## Mg4Zn3 in P63/m, (10-11) surface, 7.7 Å film
PBEsol+D3(BJ) results
calculated band gap: 0.00 eV